Calculated properties

Compound & Case & Theory & Remark & Result \\
\hline
InMe3 adsorbed on Si(100)-(2×1), with one F on each dimer atom & coverage 0.85 per nm², intact & r²SCAN+rVV10 & at best metastable, as a reacted form is lower in r2SCAN+rVV10 & E$_{def}$(surface) 0.14 eV; deformation energy of the adsorbate 0.02 eV; ΔE$_{int}$ of the deformed adsorbate and slab -0.69 eV; non-local dispersion part of the adsorption energy -0.37 eV \\
Ta(NtBu)(NEt2)3 adsorbed on TiN(111), with a full layer of O in the places of the next N & coverage 0.68 per nm², intact & r²SCAN+rVV10 & an idealized termination; a bond of the surface opens & E$_{def}$(surface) 1.52 eV; deformation energy of the adsorbate 0.71 eV; ΔE$_{int}$ of the deformed adsorbate and slab -4.31 eV; non-local dispersion part of the adsorption energy -1.00 eV \\
Mo(CO)6 on Si0.5Ge0.5(100)-(2×1):Cl, one Cl on every dimer atom & associative (non-dissociative) adsorption at 0.82 nm⁻² & r²SCAN+rVV10 & one random arrangement of the alloy & E$_{def}$(surface) 0.15 eV; deformation energy of the adsorbate 0.00 eV; ΔE$_{int}$ of the deformed adsorbate and slab -0.61 eV; non-local dispersion part of the adsorption energy -0.49 eV \\
CoCp(CO)2 adsorbed on bare α-quartz SiO2(0001), closed by siloxane bridges & coverage 0.70 per nm², intact & r²SCAN+rVV10 & - & E$_{def}$(surface) 0.01 eV; deformation energy of the adsorbate 0.00 eV; ΔE$_{int}$ of the deformed adsorbate and slab -0.52 eV; non-local dispersion part of the adsorption energy -0.35 eV \\
(2,4-dimethylpentadienyl)(ethylcyclopentadienyl)ruthenium adsorbed on bare W(110) & coverage 0.88 per nm², intact & r²SCAN+rVV10 & partly dissociated, with a bond stretched by over 18% & E$_{def}$(surface) 0.49 eV; deformation energy of the adsorbate 7.12 eV; ΔE$_{int}$ of the deformed adsorbate and slab -11.52 eV; non-local dispersion part of the adsorption energy -1.51 eV \\
H2O adsorbed on bare bixbyite Y2O3(111) & coverage 0.52 per nm², intact & r²SCAN+rVV10 & at best metastable, as a reacted form is lower in r2SCAN+rVV10 & E$_{def}$(surface) 0.10 eV; deformation energy of the adsorbate 0.11 eV; ΔE$_{int}$ of the deformed adsorbate and slab -1.24 eV; non-local dispersion part of the adsorption energy -0.10 eV; zero-point energy change upon adsorption (ΔZPE) 0.06 eV; maximum harmonic frequency of the adsorbate 3866 1/cm \\
BF$_{3}$ adsorbate on the clean (111) surface of rhodium & coverage 1.01 per nm², intact & r²SCAN+rVV10 & - & E$_{def}$(surface) 0.00 eV; deformation energy of the adsorbate 0.02 eV; ΔE$_{int}$ of the deformed adsorbate and slab -0.38 eV; non-local dispersion part of the adsorption energy -0.22 eV; zero-point energy change upon adsorption (ΔZPE) 0.00 eV; maximum harmonic frequency of the adsorbate 1416 1/cm \\
SiMe3(NHSiMe3) adsorbed on a free monolayer of MoS2, with one top S in 16 missing & coverage 0.72 per nm², intact & r²SCAN+rVV10 & - & E$_{def}$(surface) 0.00 eV; deformation energy of the adsorbate 0.01 eV; ΔE$_{int}$ of the deformed adsorbate and slab -0.63 eV; non-local dispersion part of the adsorption energy -0.50 eV \\
MeCHO adsorbed on Ru(0001), with a full layer of H in fcc hollows & coverage 0.99 per nm², intact & r²SCAN+rVV10 & at best metastable, as a reacted form is lower in r2SCAN+rVV10 & E$_{def}$(surface) 0.00 eV; deformation energy of the adsorbate 0.00 eV; ΔE$_{int}$ of the deformed adsorbate and slab -0.31 eV; non-local dispersion part of the adsorption energy -0.21 eV \\
SiMe4 adsorbed on bare NiAl(110) & coverage 1.08 per nm², intact & r²SCAN+rVV10 & - & E$_{def}$(surface) 0.00 eV; deformation energy of the adsorbate 0.00 eV; ΔE$_{int}$ of the deformed adsorbate and slab -0.35 eV; non-local dispersion part of the adsorption energy -0.27 eV \\
Zr(NEtMe)4 adsorbed on fluorinated α-Al2O3(0001), with 15.3 bridging F per nm² & coverage 0.73 per nm², intact & r²SCAN+rVV10 & - & E$_{def}$(surface) 0.00 eV; deformation energy of the adsorbate 0.08 eV; ΔE$_{int}$ of the deformed adsorbate and slab -0.76 eV; non-local dispersion part of the adsorption energy -0.64 eV \\
AlMe2Cl adsorbed on β-Si3N4(0001) with 6.0 Cl and 6.0 NH per nm² & coverage 0.67 per nm², intact & r²SCAN+rVV10 & at best metastable, as a reacted form is lower in r2SCAN+rVV10 & E$_{def}$(surface) 0.02 eV; deformation energy of the adsorbate 0.04 eV; ΔE$_{int}$ of the deformed adsorbate and slab -0.49 eV; non-local dispersion part of the adsorption energy -0.25 eV \\